With SevenNet-l3i5 (machine-learned potential), we obtain for Zr2Fe2AsI (R3m) (+1.2% shear strain between [1-100] and [0001]) a ΔE vs. the undeformed cell of 0.298 meV/atom and a σ_shear of 0.430 GPa.

With SevenNet-0 (machine-learned potential), we obtain for Ge3N2P2 (Pm) ((001) biaxial strain, ε_∥ = +2%, ε_⊥ = 0) a ΔE vs. the undeformed cell of 4.326 meV/atom and a half-trace of the in-plane stress tensor (compression negative) of 1.980 GPa.

Calculations on Pb3S2Se (I4/mmm) ((001) biaxial strain, ε_∥ = +1%, ε_⊥ = 0) with PET-OMat-S (machine-learned potential) yield a ΔE vs. the undeformed cell of 2.282 meV/atom and a half-trace of the in-plane stress tensor (compression negative) of 1.268 GPa.

With SevenNet-l3i5 (machine-learned potential), we obtain for Zr3Ge3N8 (C2) (-1% isotropic strain within the (100) plane) a ΔE vs. the undeformed cell of 1.397 meV/atom and a half-trace of the in-plane stress tensor (compression negative) of -1.712 GPa.

With GGA-PBE, we obtain for Au2ZnSnTe4 (I-42m) (+3.38% shear strain between [110] and [001]) (remark: doubtful: it includes the strain energy of another functional's geometry) a ΔE vs. the undeformed cell of 2.518 meV/atom.

Calculations on W2MoO9 (Cmmm) (+1.5% strain along [001], no Poisson relaxation) with GGA-PBEsol yield a ΔE vs. the undeformed cell of 5.425 meV/atom and a σ (uniaxial, tension positive) of 7.947 GPa.

Calculations on hexagonal indium(III) nitride ((11-20) biaxial strain, ε_∥ = -2.25%, ε_⊥ = 0) with MACE-MPA-0 (machine-learned potential) yield a ΔE vs. the undeformed cell of 13.76 meV/atom and a half-trace of the in-plane stress tensor (compression negative) of -6.358 GPa.

With MACE-MPA-0 (machine-learned potential), we obtain for L12 Fe3Ga (+1.5% isotropic strain within the (001) plane) a ΔE vs. the undeformed cell of 1.037 meV/atom and a half-trace of the in-plane stress tensor (compression negative) of 0.786 GPa.

Calculations on zinc-blende GaAs (F-43m) (+2% uniaxial strain along [110]) with GFN1-xTB (tight binding) yield a ΔE vs. the undeformed cell of 2.189 meV/atom and a σ (uniaxial, tension positive) of 1.446 GPa.

With CHGNet 0.3.0 (machine-learned potential), we obtain for a sheet of WSeTe (+0.75% uniaxial strain along a shortest lattice vector) a ΔE vs. the undeformed cell of 0.330 meV/atom and a σ_2D (uniaxial, tensile positive) of 0.416 N/m.

With GGA-PBE, we obtain for a two-dimensional structure of GeBiSbTe4 (-1% in-plane uniaxial strain perpendicular to the shortest lattice vector) a ΔE vs. the undeformed cell of 0.613 meV/atom and a σ_2D (uniaxial, tensile positive) of -0.782 N/m.

With PBE+D3(BJ), we obtain for ordered Ge0.5Sn2.5N4 (Pm) ([001]–[010] shear strain: +1.5%) a ΔE vs. the undeformed cell of -2.092 meV/atom and a σ_shear of 0.418 GPa.

With GGA-PBEsol, we obtain for ordered Zr0.125Ti0.875Si (Pmmm) (uniaxially strained by +1% along [100]) (remark: doubtful) a ΔE vs. the undeformed cell of 0.611 meV/atom.

Calculations on Co2Ni3Si10 (R-3m) (+0.8% isotropic strain within the (0001) plane) with GFN1-xTB (tight binding) yield a ΔE vs. the undeformed cell of 1.018 meV/atom and a half-trace of the in-plane stress tensor (compression negative) of 1.366 GPa.

Calculations on TiMoC (I-4m2) (-1% isotropic strain within the (001) plane) with PET-OMat-S (machine-learned potential) yield a ΔE vs. the undeformed cell of 3.601 meV/atom and a half-trace of the in-plane stress tensor (compression negative) of -4.401 GPa.

With PET-OMat-S (machine-learned potential), we obtain for Fe2Pt3Ni3 (P4mm) (-2% isotropic strain within the (001) plane) a ΔE vs. the undeformed cell of 7.638 meV/atom and a half-trace of the in-plane stress tensor (compression negative) of -4.440 GPa.

With MACE-MPA-0 (machine-learned potential), we obtain for ScBiAl2O6 (R3) (uniaxially strained by +0.8% along [0001]) a ΔE vs. the undeformed cell of 0.410 meV/atom and a σ (uniaxial, tension positive) of 1.519 GPa.

With PET-MAD-S 1.6 (machine-learned potential), we obtain for brookite titania (-0.8% isotropic strain within the (010) plane) a ΔE vs. the undeformed cell of 1.102 meV/atom and a half-trace of the in-plane stress tensor (compression negative) of -2.066 GPa.

With PET-OMAD-S (machine-learned potential), we obtain for HfSnO4 (Cmmm) (+1% isotropic strain within the (001) plane) a ΔE vs. the undeformed cell of 2.474 meV/atom and a half-trace of the in-plane stress tensor (compression negative) of 3.178 GPa.

With MACE-MPA-0+D3(BJ) (machine-learned potential), we obtain for 1T-tin(IV) selenide (-1% isotropic strain within the (0001) plane) a ΔE vs. the undeformed cell of 1.931 meV/atom and a half-trace of the in-plane stress tensor (compression negative) of -1.227 GPa.

Calculations on Cu12Sn3Sb (Pmm2) (-1.5% isotropic strain within the (001) plane) with r²SCAN (remark: doubtful) yield a ΔE vs. the undeformed cell of 3.393 meV/atom.

With WC, we obtain for δ-tungsten mononitride (+1% isotropic strain within the (0001) plane) (remark: doubtful) a ΔE vs. the undeformed cell of 3.610 meV/atom.

Calculations on a sheet of WMoSe4 (+1.5% uniaxial strain along a shortest lattice vector) with SevenNet-l3i5 (machine-learned potential) yield a ΔE vs. the undeformed cell of 1.499 meV/atom and a σ_2D (uniaxial, tensile positive) of 0.990 N/m.

With Stillinger-Weber (force field), we obtain for HgCd3S2Se2 (P3m1) (+3% biaxial strain in the (0001) plane) a ΔE vs. the undeformed cell of 16.93 meV/atom and a half-trace of the in-plane stress tensor (compression negative) of 3.318 GPa.

Calculations on Sc6InN7 (R-3m) (+1.5% isotropic strain within the (0001) plane) with GGA-PBEsol yield a ΔE vs. the undeformed cell of 7.188 meV/atom and a half-trace of the in-plane stress tensor (compression negative) of 6.814 GPa.

Calculations on HfTiSi2 (Pmc21) (+1% biaxial strain in the (001) plane) with PET-OMAD-S (machine-learned potential) yield a ΔE vs. the undeformed cell of 2.502 meV/atom and a half-trace of the in-plane stress tensor (compression negative) of 2.556 GPa.

Calculations on AlCu (R-3m) (uniaxially strained by +1.2% along [0001]) with PET-OMat-S (machine-learned potential) yield a ΔE vs. the undeformed cell of 1.556 meV/atom and a σ (uniaxial, tension positive) of 2.898 GPa.

With PET-OMAD-S (machine-learned potential), we obtain for Ga2NP (Cm) (+1.5% uniaxial strain along [001]) a ΔE vs. the undeformed cell of 1.683 meV/atom and a σ (uniaxial, tension positive) of 2.296 GPa.

Calculations on Ca2SrP2O8 (R-3m) (+3.6% uniaxial strain along [0001], other dimensions held) with GGA-PBEsol yield a ΔE vs. the undeformed cell of 8.958 meV/atom and a σ (uniaxial, tension positive) of 6.465 GPa.

Calculations on kotoite-type Mg3B2O6 (-4.5% isotropic strain within the (010) plane) with PET-OMat-S (machine-learned potential) yield a ΔE vs. the undeformed cell of 41.19 meV/atom and a half-trace of the in-plane stress tensor (compression negative) of -16.07 GPa.

Calculations on WMo2S6 (Cm) (+1.5% uniaxial strain along [010], other dimensions held) with MACE-MPA-0+D3(BJ) (machine-learned potential) yield a ΔE vs. the undeformed cell of 3.526 meV/atom and a σ (uniaxial, tension positive) of 4.188 GPa.

With MACE-MPA-0 (machine-learned potential), we obtain for LiNbO3-type magnesium metasilicate (uniaxially strained by +3% along [0001]) a ΔE vs. the undeformed cell of 7.717 meV/atom and a σ (uniaxial, tension positive) of 9.411 GPa.